{"compound": "ZrHfGa2P4F2", "space_group": "Imm2, no. 44", "method": "PET-MAD-S 1.6+D3(BJ) (machine-learned potential)", "remark": "doubtful: the cell and its end members may not have kept one structure", "energy of mixing from GaHfP2F and GaZrP2F in the P-6m2 structure [meV/atom]": 0.371}